Computed values

HSE06+BSE predicts that magnesium metasilicate (MgSiO<sub>3</sub>) (space group R3c) has an electron–hole binding energy of the lowest direct excitonic state of 0.724 eV, an energy of the first bright exciton of 6.858 eV and a BSE refractive index at 589 nm of 1.794. Measurements on MgSiO3 (clinoenstatite) find a refractive index of 1.654 (at 589 nm, single listed index).